Simulation summary

crystal	symmetry	system	functional	mean U by linear response [eV]	mean V to the ligands by linear response [eV]	d share of the valence-band top by PBEsol+U+V [%]
BaSrFe4O8	P-31m	element: Fe	PBEsol+U+V	6.28	1.50	13